Computed values

Q: What does optB88-vdW give for Mo2VRh (P4/mmm)?
A: The D(E) averaged from about 0.2 eV below to about 0.2 eV above E$_{F}$ is 1.067 states/eV per atom and the Fermi-surface average of v$_{F}$ is 3.049 10⁵ m/s.

Task: estimate the vdW-DF3-opt2 result for orthorhombic NbZrTa$_{2}$N$_{4}$ (Pmm2, #25).
Answer: D(E) averaged from about 0.2 eV below to about 0.2 eV above E$_{F}$ 0.343 states/eV per atom

Task: estimate the LDA result for tetragonal Al$_{2}$PtPd (P4/mmm, #123).
Answer: D(E) averaged from about 0.2 eV below to about 0.2 eV above E$_{F}$ 0.334 states/eV per atom and Fermi-surface average of v$_{F}$ 9.290 10⁵ m/s

Task: estimate the GGA-PBEsol result for Ag2InGa (P4/mmm).
Answer: D(E) averaged from about 0.2 eV below to about 0.2 eV above E$_{F}$ 0.337 states/eV per atom, c$_{11}$ 103.1 GPa, c$_{12}$ 72.54 GPa, c$_{13}$ 71.55 GPa, c$_{33}$ 103.5 GPa and c$_{44}$ -5.39 GPa

Task: estimate the HISS result for tetragonal Rh$_{2}$Ni$_{4}$In$_{2}$BC (I4/mmm, #139).
Answer: D(E) averaged from about 0.2 eV below to about 0.2 eV above E$_{F}$ 0.391 states/eV per atom

Q: What does HSE give for tetragonal MgSc$_{2}$Hf (P4/mmm, #123)?
A: The D(E) averaged from about 0.2 eV below to about 0.2 eV above E$_{F}$ is 0.674 states/eV per atom, the Fermi-surface average of v$_{F}$ is 3.070 10⁵ m/s, the polycrystalline shear modulus in the Voigt-Reuss-Hill approximation is 40.59 GPa, the isotropic Young's modulus in the Voigt–Reuss–Hill (VRH) scheme is 100.0 GPa, the c$_{11}$ is 136.7 GPa and the c$_{12}$ is 6.16 GPa.

Task: estimate the r²SCAN+rVV10+SOC result for tetragonal Y$_{3}$ZnAl$_{2}$ (P4/mmm, #123) (constrained to the Sc$_{3}$ZnAl$_{2}$ lattice).
Answer: D(E) averaged from about 0.2 eV below to about 0.2 eV above E$_{F}$ 0.396 states/eV per atom

Q: What does r²SCAN give for Nb3Sb (Pm-3n) (+2.4% biaxial strain in the (110) plane, other dimensions held)?
A: The D(E) averaged from about 0.2 eV below to about 0.2 eV above E$_{F}$ is 0.550 states/eV per atom, the strain energy is 25.55 meV per atom and the average of the two in-plane principal stresses (tension taken as positive) is 8.729 GPa.

Task: estimate the LDA result for In3Al2NAs4 (R3m).
Answer: D(E) averaged from about 0.2 eV below to about 0.2 eV above E$_{F}$ 0.076 states/eV per atom

Q: What does r²SCAN give for tetragonal SrZn$_{2}$InSi (I4mm, #107)?
A: The D(E) averaged from about 0.2 eV below to about 0.2 eV above E$_{F}$ is 0.218 states/eV per atom, the polarization-averaged intraband plasma energy is 4.591 eV, the Drude ħω_p (ab-plane component) is 5.255 eV, the ω$_{p}$ ∥ c is 2.828 eV, the direction-averaged ρλ is 22.44 10⁻¹⁶ Ω m² and the ρλ perpendicular to the c-axis is 17.41 10⁻¹⁶ Ω m².

Q: What does HSE give for B2 NiMn (Pm-3m) (+3% uniaxial strain along [001])?
A: The D(E) averaged from about 0.2 eV below to about 0.2 eV above E$_{F}$ is 0.131 states/eV per atom, the spin polarization near E$_{F}$ is 99.99 %, the maximum site-projected spin moment is 4.082 μB, the strain energy is 3.884 meV per atom and the σ$_{uniaxial}$ (tensile > 0) is 3.882 GPa.

Q: What does LAK give for Sr2GaO4 (I4/mmm) (on the lattice of Sr2AlO4) (remark: doubtful: the average over energy may be far from the value at the Fermi level itself, and can even change the other way)?
A: The D(E) averaged from about 0.2 eV below to about 0.2 eV above E$_{F}$ is 1.365 states/eV per atom.

Q: What does LDA give for orthorhombic ReRh$_{2}$ (Cmcm, #63)?
A: The D(E) averaged from about 0.2 eV below to about 0.2 eV above E$_{F}$ is 0.642 states/eV per atom.

Q: What does r²SCAN give for monoclinic Al$_{2}$In$_{2}$PAs$_{3}$ (C2/m, #12) ((001)-plane biaxial strain: +3.6%)?
A: The D(E) averaged from about 0.2 eV below to about 0.2 eV above E$_{F}$ is 0.385 states/eV per atom, the strain energy is 22.27 meV per atom and the average of the two in-plane principal stresses (tension taken as positive) is 4.770 GPa.

Task: estimate the GGA-PBEsol result for cubic RuCuP (F$\bar{4}$3m, #216).
Answer: D(E) averaged from about 0.2 eV below to about 0.2 eV above E$_{F}$ 0.472 states/eV per atom, Fermi-surface average of v$_{F}$ 6.265 10⁵ m/s, polycrystalline shear modulus in the Voigt-Reuss-Hill approximation 68.59 GPa, isotropic Young's modulus in the Voigt–Reuss–Hill (VRH) scheme 185.9 GPa, c$_{11}$ 305.3 GPa and c$_{12}$ 169.0 GPa

Q: What does r²SCAN give for Cu3AsSe4 (P-43m)?
A: The D(E) averaged from about 0.2 eV below to about 0.2 eV above E$_{F}$ is 0.371 states/eV per atom.